Calculated properties

Within TASK, an O vacancy near the interface of Al2O3 on GaN(0001) (1.1 Å into the amorphous Al2O3 from interface 1, the Ga face, (0001), of GaN against Al2O3, at a site bonded to 2 Al + 1 Ga) (remark: one site in one model; a metastable level in HSE06; includes a wider rearrangement of the stack; not converged with the cell's size; a lower structure may be missing; the same calculation in HSE06 missed its lab check) is found to have a trap energy E$_T$ − E$_V$ for the +2/+1 transition, with respect to the GaN valence band of 1.96 eV.